Simulation summary

GaN, Ca substitutional on Ga neighboring F at an interstitial site (Ca_Ga–F_i), charge -2, Cs symmetry, local vibrational mode: the 2nd highest of 8 found about its light atoms, mostly of atoms other than the defect's F by r2SCAN (remark: further local modes may be missing) → vibrational frequency in the harmonic approximation 796 cm-1